Calculated properties

Task: estimate the r2SCAN meta-GGA result for La3Rh2Ag2Ge4 (space group #71).
Answer: reflectance (λ = 450 nm) 41 %, reflectance (λ = 550 nm) 45 %, reflectance (λ = 633 nm) 45 % and reflectance (λ = 650 nm) 46 %

Q: What does r2SCAN meta-GGA give for Ti6PtAs2 (space group P-62m)?
A: The reflectance (λ = 450 nm) is 49 %, the reflectance (λ = 550 nm) is 55 %, the reflectance (λ = 633 nm) is 61 % and the reflectance (λ = 650 nm) is 61 %.

Q: What does r2SCAN meta-GGA give for NiRhSn2 (space group #58)?
A: The reflectance (λ = 450 nm) is 48 %, the reflectance (λ = 550 nm) is 52 %, the reflectance (λ = 633 nm) is 58 % and the reflectance (λ = 650 nm) is 59 %.

Task: estimate the r2SCAN meta-GGA result for SrRhPd2B (space group #123).
Answer: reflectance (λ = 450 nm) 51 %, reflectance (λ = 550 nm) 58 %, reflectance (λ = 633 nm) 59 % and reflectance (λ = 650 nm) 59 %

Q: What does r2SCAN meta-GGA give for Nb5Cu4Si4 (space group #87)?
A: The reflectance (λ = 450 nm) is 48 %, the reflectance (λ = 550 nm) is 50 %, the reflectance (λ = 633 nm) is 52 % and the reflectance (λ = 650 nm) is 52 %.

Task: estimate the r²SCAN+rVV10 result for PaHTeBr (space group R3m).
Answer: reflectance (λ = 450 nm) 32 %, reflectance (λ = 550 nm) 33 %, reflectance (λ = 633 nm) 27 % and reflectance (λ = 650 nm) 27 %

Q: What does r2SCAN meta-GGA give for Y4Rh7Si6 (space group #229)?
A: The reflectance (λ = 450 nm) is 46 %, the reflectance (λ = 550 nm) is 51 %, the reflectance (λ = 633 nm) is 55 % and the reflectance (λ = 650 nm) is 55 %.

Q: What does r2SCAN meta-GGA give for ErOsB4 (space group #55)?
A: The reflectance (λ = 450 nm) is 41 %, the reflectance (λ = 550 nm) is 39 %, the reflectance (λ = 633 nm) is 38 % and the reflectance (λ = 650 nm) is 38 %.